First-principles data

| crystal | space group | functional | γ_surf [J/m^2] |
|---|---|---|---|
| monoclinic Hg₂Mg₂Ag₃Tl₅Na₂S₁₄(101) | P2₁, monoclinic | DFT-r2SCAN | 0.29 |